| Compound | Space group | Case | Method | Remark | Result |
|---|---|---|---|---|---|
| aqueous cleavage of the Si-H bond of Si(OSiH3)(SiH3)(OH)-H (a cluster model of silicon with oxygen) by OH⁻ | - | plus 3 explicit H2O, etchant conc. 1 M, proceeding associatively | PBE0-D3(BJ)/SMD//B3LYP-D4 | this method missed its lab check | relative Gibbs energy of the pre-reactive complex (25 °C, separated reactants as zero) -16.0 kJ mol⁻¹; ΔG‡(TS1) relative to separated reactants (Si–O formation + 2 H transfers, 25 °C) 28.9 kJ mol⁻¹; ΔG(INT1, adduct) at 25 °C relative to separated reactants 4.3 kJ mol⁻¹; Gibbs energy at 25 °C of the second transition state, where the silicon–hydrogen bond breaks, referenced to infinitely separated reactants 25.0 kJ mol⁻¹; relative Gibbs energy ΔG of INT2 (bond cleaved, incoming group bound to the central atom, 25 °C, separated reactants as zero) 6.3 kJ mol⁻¹; relative Gibbs energy of the post-reaction complex (25 °C, separated reactants as zero) -95.8 kJ mol⁻¹ |
| RuAl | Pm-3m | free-standing 0.81 nm diameter [111] nanowire, 20 atoms per repeat, as Al10Ru10 | RPBE on rescaled r²SCAN geometries | functionals differ widely on its moments | Fermi-level DOS per atom 0.910 states/(eV atom) |